Relaxed structures from a DFT study of the reaction O-H* + Zr(NEtMe)4 → O-Zr(NEtMe)3* + HNEtMe (first ligand exchange) on hydroxylated hexagonal La2O3(0001), with 10.0 OH per nm²

They can include metastable forms and reference structures, such as a clean host or a free molecule. Learned potentials proposed many of the starting structures, and made any amorphous part.

A slab (C12H44La36N4O60Zr), relaxed in r2SCAN+rVV10 with the first 45 atoms held:
157
Lattice="11.7859 0 0 -5.893 10.2069 0 0 0 32.5" pbc="T T F"
O 1.963 1.134 6
O 5.891 1.134 6
O 9.82 1.134 6
O -0.001 4.536 6
O 3.927 4.536 6
O 7.856 4.536 6
O -1.966 7.938 6
O 1.963 7.938 6
O 5.891 7.938 6
La -0.001 2.267 6.603
La 3.928 2.267 6.603
La 7.856 2.267 6.603
La -1.965 5.67 6.603
La 1.963 5.67 6.603
La 5.892 5.67 6.603
La -3.93 9.072 6.603
La -0.001 9.072 6.603
La 3.928 9.072 6.603
O 3.926 0 8.106
O 7.855 0 8.106
O 11.784 0 8.106
O 1.962 3.402 8.106
O 5.891 3.402 8.106
O 9.82 3.402 8.106
O -0.002 6.805 8.106
O 3.926 6.805 8.106
O 7.855 6.805 8.106
La 1.96 1.131 9.585
La 5.888 1.131 9.585
La 9.817 1.131 9.585
La -0.005 4.533 9.585
La 3.924 4.533 9.585
La 7.853 4.533 9.585
La -1.969 7.936 9.585
La 1.96 7.936 9.585
La 5.888 7.936 9.585
O -0.004 2.265 10.241
O 3.924 2.265 10.241
O 7.853 2.265 10.241
O -1.968 5.668 10.241
O 1.96 5.668 10.241
O 5.889 5.668 10.241
O -3.933 9.07 10.241
O -0.004 9.07 10.241
O 3.924 9.07 10.241
O 5.872 1.048 12.009
O 1.892 1.161 12.043
O 9.892 1.176 12.045
O 5.884 7.941 11.967
O 3.972 4.571 12.112
O 7.772 4.568 12.076
O -1.899 7.878 12.124
O 1.948 7.907 12.131
O -0.004 4.559 12.257
La 3.901 2.218 12.681
La 7.851 2.214 12.689
La -2.074 5.628 12.737
La 5.889 5.787 12.733
La -3.949 9.071 12.742
La 0.01 9.078 12.663
La -0.006 2.25 12.798
La 2.037 5.641 12.754
La 3.986 9.113 12.755
O 5.849 2.753 14.216
O 2.442 3.197 14.315
O 9.161 3.255 14.348
O -4.031 7.121 14.283
O -5.683 9.862 14.265
O 3.641 0.134 14.417
O 8.138 0.256 14.393
O 4.042 7.339 14.358
H 5.861 3.635 14.671
O 0.049 8.705 15.017
O -1.666 5.849 15.094
O 1.747 5.83 15.138
O 5.818 5.184 15.207
O -0.138 2.338 15.343
La 1.878 1.269 15.665
La 5.929 7.827 15.748
La 5.873 0.79 15.777
La 8.043 4.73 15.801
La 9.57 1.425 15.906
La 3.667 4.584 15.871
La -1.972 7.966 15.908
La 2.097 8.006 15.932
La -0.002 4.612 16.131
O 4.092 2.227 16.659
O 7.334 2.558 16.741
O 4.468 9.494 16.827
O -3.942 9.383 16.9
O 3.902 6.636 17.239
O -0.008 6.888 17.186
O 7.861 6.631 17.276
O 1.729 10.02 17.326
O -1.923 3.643 17.365
O 1.843 3.648 17.431
H 4.055 2.227 17.619
H 7.481 2.351 17.67
H 4.009 9.366 17.665
H -2.2 9.965 17.699
H -3.986 9.104 17.825
O -1.262 9.73 17.776
H -0.085 7.204 18.108
H 7.221 0.11 18.164
H 3.924 6.695 18.197
H 7.849 6.79 18.224
H 9.65 3.655 18.301
H 1.945 3.514 18.377
H 0.389 0.01 18.715
H 2.674 1.167 18.763
H 0.349 1.745 19.033
H 6.011 2.845 18.992
H -2.158 6.048 19.048
H 1.85 6.902 19.211
H 8.973 1.314 19.251
C 0.676 0.78 19.435
H 4.544 2 19.466
H 1.767 8.628 19.554
C 2.189 0.813 19.683
C 5.592 2.162 19.748
H 0.123 5.486 19.724
N 6.292 0.896 19.877
H 8.272 2.819 19.885
N -0.017 7.562 19.937
C 1.435 7.647 19.91
Zr -0.944 9.446 19.998
C -1.919 6 20.114
N -3.081 9.765 20.088
C 8.598 1.808 20.153
C -0.435 6.227 20.324
H 0.125 0.607 20.361
H 2.369 1.603 20.443
H -2.216 5.019 20.491
H -2.517 6.747 20.642
H 5.564 2.711 20.703
C 7.441 1.013 20.76
H 9.428 1.904 20.857
H 1.89 7.467 20.896
H -4.765 8.716 20.877
H 7.797 0.013 21.023
C -3.821 9.177 21.198
H -0.165 6.028 21.375
H 7.146 1.487 21.711
H -3.223 8.41 21.689
H -4.073 9.923 21.969
H 4.103 1.1 22.052
N -0.812 9.444 22.098
H 0.473 7.858 22.485
C 4.545 0.401 22.773
C -0.2 8.523 23.031
H -1.767 7.03 23.134
H 5.324 0.951 23.325
H 3.752 0.16 23.496
H 0.429 9.078 23.75
C -1.195 7.665 23.815
H -1.902 8.279 24.375
H -0.677 7.019 24.528

A slab (C12H44La36N4O60Zr), relaxed in r2SCAN+rVV10 with the first 45 atoms held:
157
Lattice="11.7859 0 0 -5.893 10.2069 0 0 0 32.5" pbc="T T F"
O 1.963 1.134 6
O 5.891 1.134 6
O 9.82 1.134 6
O -0.001 4.536 6
O 3.927 4.536 6
O 7.856 4.536 6
O -1.966 7.938 6
O 1.963 7.938 6
O 5.891 7.938 6
La -0.001 2.267 6.603
La 3.928 2.267 6.603
La 7.856 2.267 6.603
La -1.965 5.67 6.603
La 1.963 5.67 6.603
La 5.892 5.67 6.603
La -3.93 9.072 6.603
La -0.001 9.072 6.603
La 3.928 9.072 6.603
O 3.926 0 8.106
O 7.855 0 8.106
O 11.784 0 8.106
O 1.962 3.402 8.106
O 5.891 3.402 8.106
O 9.82 3.402 8.106
O -0.002 6.805 8.106
O 3.926 6.805 8.106
O 7.855 6.805 8.106
La 1.96 1.131 9.585
La 5.888 1.131 9.585
La 9.817 1.131 9.585
La -0.005 4.533 9.585
La 3.924 4.533 9.585
La 7.853 4.533 9.585
La -1.969 7.936 9.585
La 1.96 7.936 9.585
La 5.888 7.936 9.585
O -0.004 2.265 10.241
O 3.924 2.265 10.241
O 7.853 2.265 10.241
O -1.968 5.668 10.241
O 1.96 5.668 10.241
O 5.889 5.668 10.241
O -3.933 9.07 10.241
O -0.004 9.07 10.241
O 3.924 9.07 10.241
O 5.88 1.042 12.008
O 1.898 1.168 12.048
O 9.893 1.185 12.025
O 5.879 7.94 11.968
O 3.972 4.571 12.09
O 7.784 4.582 12.087
O -1.91 7.876 12.116
O 1.93 7.885 12.149
O -0.003 4.566 12.26
La 3.915 2.216 12.679
La 7.857 2.216 12.679
La 5.889 5.785 12.721
La -3.953 9.076 12.746
La -0.003 9.073 12.668
La 3.972 9.126 12.738
La -0.012 2.247 12.794
La -2.065 5.64 12.764
La 2.041 5.617 12.769
O 5.875 2.757 14.22
O 6.049 9.905 14.225
O 8.15 0.246 14.335
O 2.536 3.202 14.337
O 9.172 3.249 14.341
O -4.055 7.12 14.274
O 3.645 0.125 14.418
O 3.999 7.396 14.384
H 5.829 3.657 14.644
O 0.021 8.675 15.029
O 5.761 5.172 15.177
O 1.727 5.758 15.181
O -1.689 5.864 15.171
O -0.115 2.401 15.315
La 1.888 1.286 15.666
La 5.91 7.839 15.723
La 5.901 0.803 15.755
La 8.005 4.705 15.769
La 9.619 1.386 15.862
La 2.078 7.954 15.874
La 3.664 4.52 15.956
La -1.972 7.981 16.003
La -0.033 4.606 16.224
O 4.084 2.16 16.727
O 7.301 2.566 16.764
O -3.848 9.417 16.919
O 4.88 9.706 16.993
O 1.931 10.041 17.137
O 7.699 6.607 17.221
O 3.906 6.723 17.226
O 0.032 6.92 17.305
O 1.787 3.538 17.429
O -1.984 3.607 17.388
H 3.966 2.009 17.694
H 7.592 2.388 17.663
H -4.342 9.289 17.733
H 4.312 9.454 17.729
H 4.013 0.049 17.793
O -1.036 9.777 17.803
H 1.691 10.136 18.08
H 7.66 6.675 18.177
H 3.928 6.76 18.186
H -0.044 7.276 18.203
H 2.062 3.212 18.29
H 9.608 3.586 18.328
H -2.694 8.172 18.899
H 5.757 2.652 18.986
H -2.054 6.53 19.012
H 1.45 0.746 19.156
H 9.074 1.305 19.3
H 4.42 3.679 19.468
H 3.174 9.113 19.485
N 4.036 1.596 19.587
C -2.225 7.457 19.581
C 4.935 2.732 19.708
H 7.654 2.231 19.845
N 7.43 0.144 19.948
H 1.026 6.1 19.931
H 1.703 8.272 19.928
C 8.249 1.334 20.035
Zr -0.544 10.06 19.979
H -0.514 5.261 20.069
N -1.013 8.014 20.131
C 1.812 0.731 20.188
H 2.408 2.795 20.179
C 2.322 9.139 20.188
C 2.857 1.81 20.409
H -2.966 7.22 20.368
H -3.669 9.943 20.388
C 0.204 5.876 20.617
H 5.362 2.868 20.72
H 0.956 0.869 20.85
H 8.71 1.468 21.022
C -0.442 7.153 21.156
H 0.597 5.273 21.439
H 3.117 1.855 21.48
C 2.846 8.975 21.611
H 0.302 7.725 21.719
H 3.342 8.008 21.722
H -1.218 6.871 21.887
H 3.571 9.748 21.869
N 5.098 0.065 22.061
H -2.377 8.904 22.176
H 6.783 1.25 22.339
H 2.026 9.027 22.33
C -1.862 9.634 22.804
C 5.951 0.856 22.931
H 4.815 2.712 22.947
H 3.269 0.13 23.172
H 6.405 0.2 23.699
C 5.271 2.018 23.657
H -1.473 9.098 23.686
H 4.49 1.669 24.333
H 6.001 2.569 24.253

A slab (C12H44La36N4O60Zr), relaxed in r2SCAN+rVV10 with the first 45 atoms held:
157
Lattice="11.7859 0 0 -5.893 10.2069 0 0 0 32.5" pbc="T T F"
O 1.963 1.134 6
O 5.891 1.134 6
O 9.82 1.134 6
O -0.001 4.536 6
O 3.927 4.536 6
O 7.856 4.536 6
O -1.966 7.938 6
O 1.963 7.938 6
O 5.891 7.938 6
La -0.001 2.267 6.603
La 3.928 2.267 6.603
La 7.856 2.267 6.603
La -1.965 5.67 6.603
La 1.963 5.67 6.603
La 5.892 5.67 6.603
La -3.93 9.072 6.603
La -0.001 9.072 6.603
La 3.928 9.072 6.603
O 3.926 0 8.106
O 7.855 0 8.106
O 11.784 0 8.106
O 1.962 3.402 8.106
O 5.891 3.402 8.106
O 9.82 3.402 8.106
O -0.002 6.805 8.106
O 3.926 6.805 8.106
O 7.855 6.805 8.106
La 1.96 1.131 9.585
La 5.888 1.131 9.585
La 9.817 1.131 9.585
La -0.005 4.533 9.585
La 3.924 4.533 9.585
La 7.853 4.533 9.585
La -1.969 7.936 9.585
La 1.96 7.936 9.585
La 5.888 7.936 9.585
O -0.004 2.265 10.241
O 3.924 2.265 10.241
O 7.853 2.265 10.241
O -1.968 5.668 10.241
O 1.96 5.668 10.241
O 5.889 5.668 10.241
O -3.933 9.07 10.241
O -0.004 9.07 10.241
O 3.924 9.07 10.241
O 5.87 1.056 12.006
O 1.883 1.153 12.047
O 9.893 1.176 12.047
O 5.887 7.942 11.962
O 3.972 4.573 12.123
O 7.771 4.556 12.076
O -1.883 7.872 12.116
O 1.95 7.919 12.138
O -0.01 4.554 12.233
La 3.891 2.219 12.677
La 7.849 2.206 12.703
La -2.077 5.625 12.736
La 2.026 5.643 12.742
La 5.894 5.787 12.731
La -3.932 9.048 12.717
La 0.008 9.092 12.678
La -0.009 2.265 12.792
La 3.99 9.11 12.759
O 5.803 2.744 14.246
O 2.372 3.207 14.278
O -3.995 7.086 14.261
O 4.075 7.324 14.344
O -5.628 9.841 14.272
O 3.662 0.119 14.371
O 8.163 0.252 14.414
O 9.158 3.247 14.355
H 5.888 3.629 14.687
O 0.063 8.753 15.039
O -1.601 5.834 15.081
O 1.762 5.855 15.115
O 5.853 5.184 15.207
O -0.149 2.322 15.397
La 1.837 1.165 15.566
La 5.826 0.814 15.844
La 3.683 4.585 15.799
La 8.082 4.754 15.803
La 5.954 7.798 15.758
La -1.943 7.949 15.904
La 2.117 8.028 15.931
La 9.543 1.438 15.952
La 0.053 4.598 16.136
O 3.935 2.171 16.701
O 7.311 2.594 16.723
O 4.463 9.479 16.789
O -3.947 9.327 16.856
O 3.949 6.635 17.199
O 0.023 6.886 17.163
O 7.927 6.593 17.31
O 1.711 10.052 17.34
O -1.907 3.664 17.385
H 3.462 2.493 17.484
O 2.011 3.882 17.559
H 7.406 2.441 17.669
H 4.094 9.323 17.665
H -2.113 10.062 17.711
H -3.846 9.207 17.82
O -1.233 9.666 17.778
H -0.071 7.153 18.099
H 3.976 6.589 18.159
H -3.93 6.945 18.201
H 1.311 10.187 18.218
H 0.556 0.481 18.304
H -2.127 3.797 18.311
H 1.977 4.154 18.48
H 5.195 1.928 18.786
H 2.899 1.284 19.103
H 0.626 2.069 19.091
C 0.77 0.997 19.244
H 1.855 6.819 19.162
H -2.36 6.045 19.427
H 6.681 2.559 19.498
H 0.048 5.357 19.488
H 1.72 8.536 19.555
C 2.196 0.735 19.745
C 5.803 1.925 19.694
H 6.627 8.553 19.764
N -3.271 9.54 19.792
H 8.917 0.211 19.898
N -0.027 7.404 19.926
C 1.423 7.537 19.88
H 0.028 0.66 19.972
Zr -1.133 9.204 20
N 6.169 0.574 20.067
H 8.612 1.92 20.211
C -0.369 6.034 20.258
C -1.861 5.806 20.372
C -4.269 8.681 20.402
H 5.235 2.446 20.487
H -2.075 4.761 20.611
H -3.854 7.688 20.58
C 8.572 0.921 20.655
H 2.272 1.214 20.74
H 1.887 7.34 20.861
C 7.163 0.565 21.134
H 0.119 5.743 21.205
H -2.28 6.423 21.17
H -4.635 9.052 21.373
H 9.278 0.907 21.489
H 1.3 9.776 21.587
H 6.869 1.252 21.945
N -1.388 9.039 22.095
H -3.138 10.157 22.26
H 0.173 7.663 22.391
H 4.564 1.571 22.679
C -2.298 9.852 22.884
C -0.512 8.283 22.969
C 4.225 0.907 23.478
H -1.089 7.616 23.633
H 0.102 8.919 23.625
H -2.725 9.248 23.703
H 5.085 0.676 24.109
H 3.5 1.451 24.09

A slab (C12H44La36N4O60Zr), relaxed in r2SCAN+rVV10 with the first 45 atoms held:
157
Lattice="11.7859 0 0 -5.893 10.2069 0 0 0 32.5" pbc="T T F"
O 1.963 1.134 6
O 5.892 1.134 6
O 9.82 1.134 6
O -0.001 4.536 6
O 3.927 4.536 6
O 7.856 4.536 6
O -1.966 7.938 6
O 1.963 7.938 6
O 5.892 7.938 6
La -0.001 2.267 6.603
La 3.928 2.267 6.603
La 7.856 2.267 6.603
La -1.965 5.67 6.603
La 1.963 5.67 6.603
La 5.892 5.67 6.603
La -3.93 9.072 6.603
La -0.001 9.072 6.603
La 3.928 9.072 6.603
O 3.926 0 8.106
O 7.855 0 8.106
O 11.784 0 8.106
O 1.962 3.402 8.106
O 5.891 3.402 8.106
O 9.82 3.402 8.106
O -0.002 6.805 8.106
O 3.926 6.805 8.106
O 7.855 6.805 8.106
La 1.96 1.131 9.585
La 5.888 1.131 9.585
La 9.817 1.131 9.585
La -0.005 4.533 9.585
La 3.924 4.533 9.585
La 7.853 4.533 9.585
La -1.969 7.936 9.585
La 1.96 7.936 9.585
La 5.888 7.936 9.585
O -0.004 2.265 10.241
O 3.924 2.265 10.241
O 7.853 2.265 10.241
O -1.968 5.668 10.241
O 1.96 5.668 10.241
O 5.889 5.668 10.241
O -3.933 9.07 10.241
O -0.004 9.07 10.241
O 3.924 9.07 10.241
O 5.891 1.044 12.022
O 1.889 1.168 12.046
O 9.88 1.162 12.044
O 5.894 7.934 11.952
O 3.987 4.568 12.079
O 7.796 4.571 12.092
O -1.934 7.902 12.125
O 1.916 7.899 12.128
O 0 4.562 12.268
La 3.91 2.224 12.674
La 7.868 2.225 12.676
La -2.056 5.642 12.746
La 5.882 5.783 12.733
La -0.008 9.068 12.662
La 3.979 9.084 12.748
La -0.01 2.241 12.803
La 2.063 5.645 12.751
La -3.993 9.095 12.754
O 5.887 2.799 14.188
O 4.056 7.151 14.247
O 5.863 9.852 14.196
O 2.548 3.241 14.339
O 9.271 3.224 14.319
O -4.042 7.224 14.322
O 8.101 0.215 14.447
O 3.671 0.259 14.42
H 5.892 3.668 14.672
O -0.02 8.708 15.037
O -1.707 5.844 15.119
O 1.703 5.858 15.132
O 5.909 5.182 15.241
O 0.023 2.336 15.334
La 5.878 0.814 15.682
La 5.869 7.815 15.734
La 2.074 1.395 15.811
La 9.766 1.351 15.785
La 3.709 4.688 15.832
La 8.095 4.653 15.831
La 2.028 8.001 15.943
La -2.062 7.989 15.956
La -0.003 4.627 16.127
O 7.547 2.318 16.683
O 4.305 2.419 16.72
O 4.109 9.329 16.717
O -4.249 9.413 16.82
O 3.898 6.595 17.25
O -0.054 6.861 17.238
O 7.914 6.625 17.288
O -1.889 3.618 17.367
O 1.858 3.554 17.365
O -1.299 9.793 17.465
H 7.597 2.352 17.643
H 4.273 2.357 17.68
H -4.129 9.124 17.731
H 3.977 9.256 17.696
H 0.369 9.378 17.896
O 1.352 9.458 17.924
H 3.929 7.006 18.117
H 7.939 6.596 18.249
H 0.114 7.151 18.151
H -1.976 3.537 18.32
H 2.055 3.554 18.305
H -1.642 10.172 18.276
H 10.642 1.001 18.504
H 6.232 1.281 18.644
H 8.874 1.117 18.71
H 1.499 5.598 18.996
C 9.8 0.787 19.194
H 5.909 9.392 19.321
N 3.836 9.585 19.531
H 5.125 7.052 19.649
H -1.738 8.287 19.57
C 6.121 1.639 19.665
H 5.061 1.928 19.811
H 6.701 2.575 19.763
H -0.868 5.976 19.825
H 2.73 6.608 19.753
C 1.714 6.209 19.887
H 9.971 1.439 20.07
N 0.757 7.278 20.066
Zr 1.766 9.125 20.097
C 5.124 9.188 20.077
C -0.525 6.774 20.51
C 5.21 7.733 20.501
N 6.517 0.612 20.598
C -1.582 7.862 20.566
H 1.764 5.535 20.758
H -2.531 7.462 20.931
H 5.388 9.822 20.941
H 6.177 7.537 20.972
H 4.425 7.495 21.221
H -1.275 8.675 21.23
H -0.427 6.298 21.502
C 6.085 0.955 21.949
H 4.983 1.041 21.969
H 6.316 3.132 21.963
H 9.319 0.325 22.06
N 2.331 8.738 22.092
H 7.767 2.234 22.426
H 1.665 6.795 22.405
C 6.678 2.252 22.498
H 6.35 0.131 22.61
C 3.168 9.722 22.749
C 2.008 7.647 22.992
H 4.111 9.281 23.113
H 6.407 2.376 23.549
H 2.92 7.318 23.522
H -0.016 8.196 23.532
H 2.68 10.191 23.617
C 0.931 7.972 24.028
H 1.203 8.831 24.644
H 0.772 7.123 24.697

A slab (C9H35La36N3O60Zr), relaxed in r2SCAN+rVV10 with the first 45 atoms held:
144
Lattice="11.7859 0 0 -5.893 10.2069 0 0 0 32.5" pbc="T T F"
O 1.963 1.134 6
O 5.891 1.134 6
O 9.82 1.134 6
O -0.001 4.536 6
O 3.927 4.536 6
O 7.856 4.536 6
O -1.966 7.938 6
O 1.963 7.938 6
O 5.891 7.938 6
La -0.001 2.267 6.603
La 3.928 2.267 6.603
La 7.856 2.267 6.603
La -1.965 5.67 6.603
La 1.963 5.67 6.603
La 5.892 5.67 6.603
La -3.93 9.072 6.603
La -0.001 9.072 6.603
La 3.928 9.072 6.603
O 3.926 0 8.106
O 7.855 0 8.106
O 11.784 0 8.106
O 1.962 3.402 8.106
O 5.891 3.402 8.106
O 9.82 3.402 8.106
O -0.002 6.805 8.106
O 3.926 6.805 8.106
O 7.855 6.805 8.106
La 1.96 1.131 9.585
La 5.888 1.131 9.585
La 9.817 1.131 9.585
La -0.005 4.533 9.585
La 3.924 4.533 9.585
La 7.853 4.533 9.585
La -1.969 7.936 9.585
La 1.96 7.936 9.585
La 5.888 7.936 9.585
O -0.004 2.265 10.241
O 3.924 2.265 10.241
O 7.853 2.265 10.241
O -1.968 5.668 10.241
O 1.96 5.668 10.241
O 5.889 5.668 10.241
O -3.933 9.07 10.241
O -0.004 9.07 10.241
O 3.924 9.07 10.241
O 5.903 1.047 12.022
O 1.885 1.181 12.045
O 9.888 1.16 12.044
O 5.891 7.928 11.967
O 3.996 4.582 12.074
O 7.812 4.578 12.101
O -1.954 7.9 12.123
O 1.907 7.879 12.125
O -0.015 4.559 12.261
La -0.016 9.065 12.647
La 3.923 2.228 12.677
La 7.878 2.224 12.675
La 2.05 5.626 12.747
La 5.894 5.774 12.734
La 3.956 9.078 12.749
La -0.005 2.246 12.809
La -2.053 5.648 12.779
La -3.995 9.113 12.751
O 5.922 2.826 14.165
O 5.757 9.852 14.234
O 2.607 3.267 14.339
O 4.018 7.146 14.319
O -4.041 7.32 14.341
O 8.132 0.153 14.426
O 3.661 0.281 14.39
O 9.268 3.182 14.35
H 5.908 3.681 14.666
O -0.052 8.663 14.98
O 1.645 5.84 15.112
O 5.946 5.213 15.248
O -1.764 5.801 15.174
O 0.098 2.352 15.338
La 5.905 0.798 15.66
La 9.844 1.315 15.738
La 5.889 7.835 15.73
La 3.723 4.742 15.812
La 2.174 1.443 15.863
La 8.09 4.563 15.924
La 1.984 7.981 15.89
La -2.091 8.008 15.951
La -0.011 4.63 16.199
O 7.608 2.236 16.742
O 4.404 2.514 16.675
O -4.29 9.434 16.758
O 4.055 9.423 16.935
O -0.026 6.907 17.239
O 7.902 6.62 17.282
O 3.845 6.691 17.318
O -1.807 3.52 17.39
O 1.941 3.648 17.382
O -1.447 9.938 17.404
H 4.374 2.378 17.629
O 1.257 9.673 17.621
H 7.314 2.093 17.666
H 4.073 8.821 17.687
H -4.06 9.288 17.682
H 2.122 10.066 17.791
H 7.857 6.667 18.241
H -0.035 7.226 18.159
H 9.639 3.273 18.254
H 2.126 3.545 18.32
H 3.742 6.54 18.262
H 2.494 0.881 18.711
Zr -0.416 9.957 19.051
H -1.703 6.024 19.227
H 8.566 0.9 19.317
H 6.316 3.682 19.338
N 6.58 1.577 19.494
H 2.097 8.245 19.643
H 4.847 2.748 19.7
H 1.517 6.583 19.719
H 0.396 0.162 19.781
C 2.49 0.766 19.802
H 8.407 2.567 19.849
H -4.343 9.019 19.788
C 5.922 2.807 19.892
C 7.96 1.561 19.955
N 0.032 8.103 20.002
H -0.376 5.321 20.147
N 3.803 0.331 20.2
H 2.261 1.764 20.224
C -1.265 5.952 20.226
C 1.382 7.59 20.15
C -4.54 10.021 20.182
C -0.932 7.338 20.784
H -1.857 7.921 20.848
H -1.974 5.438 20.88
H 6.033 3.037 20.962
H 1.678 7.528 21.21
H -4.642 9.931 21.265
C 8.133 1.104 21.404
H 7.783 0.074 21.519
C 4.028 0.474 21.625
H 9.181 1.146 21.712
H -0.562 7.221 21.817
H 5.061 0.208 21.876
H 3.864 1.509 21.967
H 7.556 1.732 22.086
H -2.513 10.033 22.234

A slab (C9H35La36N3O60Zr), relaxed in r2SCAN+rVV10 with the first 45 atoms held:
144
Lattice="11.7859 0 0 -5.893 10.2069 0 0 0 32.5" pbc="T T F"
O 1.963 1.134 6
O 5.891 1.134 6
O 9.82 1.134 6
O -0.001 4.536 6
O 3.927 4.536 6
O 7.856 4.536 6
O -1.966 7.938 6
O 1.963 7.938 6
O 5.891 7.938 6
La -0.001 2.267 6.603
La 3.928 2.267 6.603
La 7.856 2.267 6.603
La -1.965 5.67 6.603
La 1.963 5.67 6.603
La 5.892 5.67 6.603
La -3.93 9.072 6.603
La -0.001 9.072 6.603
La 3.928 9.072 6.603
O 3.926 0 8.106
O 7.855 0 8.106
O 11.784 0 8.106
O 1.962 3.402 8.106
O 5.891 3.402 8.106
O 9.82 3.402 8.106
O -0.002 6.805 8.106
O 3.926 6.805 8.106
O 7.855 6.805 8.106
La 1.96 1.131 9.585
La 5.888 1.131 9.585
La 9.817 1.131 9.585
La -0.005 4.533 9.585
La 3.924 4.533 9.585
La 7.853 4.533 9.585
La -1.969 7.936 9.585
La 1.96 7.936 9.585
La 5.888 7.936 9.585
O -0.004 2.265 10.241
O 3.924 2.265 10.241
O 7.853 2.265 10.241
O -1.968 5.668 10.241
O 1.96 5.668 10.241
O 5.889 5.668 10.241
O -3.933 9.07 10.241
O -0.004 9.07 10.241
O 3.924 9.07 10.241
O 5.901 1.044 12.021
O 1.886 1.182 12.046
O 9.887 1.159 12.044
O 5.891 7.93 11.969
O 3.998 4.578 12.074
O 7.812 4.58 12.104
O -1.953 7.9 12.122
O 1.907 7.878 12.128
O -0.017 4.563 12.261
La 3.923 2.226 12.676
La 7.876 2.223 12.672
La 2.05 5.623 12.745
La 5.893 5.775 12.731
La -0.015 9.062 12.65
La 3.957 9.079 12.749
La -0.006 2.249 12.806
La -2.053 5.65 12.784
La -3.992 9.113 12.753
O 5.925 2.814 14.169
O 5.759 9.862 14.24
O 9.27 3.186 14.342
O 2.606 3.264 14.335
O 4.013 7.151 14.321
O -4.039 7.33 14.345
O 8.127 0.145 14.417
O 3.655 0.271 14.402
H 5.903 3.678 14.657
O -0.064 8.653 14.99
O 1.64 5.834 15.107
O 5.936 5.205 15.23
O -1.775 5.809 15.191
O 0.093 2.361 15.333
La 5.905 0.793 15.662
La 9.845 1.313 15.727
La 5.891 7.835 15.733
La 3.719 4.736 15.812
La 2.16 1.439 15.856
La 8.078 4.552 15.918
La 1.989 7.976 15.877
La -2.092 8.008 15.975
La -0.019 4.634 16.205
O 7.62 2.228 16.738
O 4.398 2.503 16.667
O -4.284 9.434 16.789
O 4.06 9.424 16.93
O 7.831 6.609 17.25
O 3.84 6.688 17.314
O -0.016 6.891 17.275
O -1.808 3.519 17.391
O 1.941 3.635 17.37
O -1.428 9.947 17.45
H 4.312 2.342 17.613
O 1.274 9.68 17.587
H 7.34 2.071 17.669
H 4.067 8.822 17.683
H -4.061 9.297 17.715
H 2.142 10.071 17.744
H 9.602 3.239 18.229
H 7.783 6.664 18.208
H 0.051 7.245 18.182
H 2.074 3.569 18.319
H 3.738 6.544 18.26
H 2.466 0.752 18.859
H -2.101 6.808 19.098
Zr -0.361 9.983 19.068
H 8.617 0.76 19.401
N 6.689 1.585 19.471
H 5.05 2.899 19.46
H 6.628 3.704 19.455
H 8.572 2.484 19.749
H 2.188 8.622 19.792
C 6.066 2.837 19.854
H 1.863 6.883 19.863
C 2.555 0.758 19.953
C 8.057 1.525 19.957
N 0.148 8.126 19.992
H 1.128 2.387 20.085
C -2.107 7.123 20.146
H 2.83 2.902 20.189
H -2.564 8.114 20.217
H 1.829 0.008 20.329
N 3.905 0.37 20.275
C 1.548 7.867 20.26
C 2.114 2.126 20.479
H -0.244 6.142 20.539
H -2.716 6.414 20.711
C -0.682 7.147 20.672
H 5.985 2.984 20.942
H 1.779 7.861 21.338
C 8.201 1.23 21.452
H 2.047 2.14 21.567
C 4.15 0.327 21.704
H 7.779 0.251 21.689
H 9.252 1.231 21.752
H -0.688 7.326 21.762
H -0.755 10.104 21.906
H 7.68 1.975 22.054
H 4.129 1.316 22.185
H -2.481 9.901 22.226
